PBEsol predicts that Rh (Fm3̄m, No. 225) (in hydrostatic tension) has a hydrostatic stress σh (tension positive) at 0.8% average linear strain of 6.65 GPa, a hydrostatic stress σh (tension positive) at 2% average linear strain of 15.1 GPa, a hydrostatic stress σh (tension positive) at 4% average linear strain of 25.6 GPa, a hydrostatic stress σh (tension positive) at 6% average linear strain of 32.8 GPa and a hydrostatic stress σh (tension positive) at 8% average linear strain of 37.4 GPa.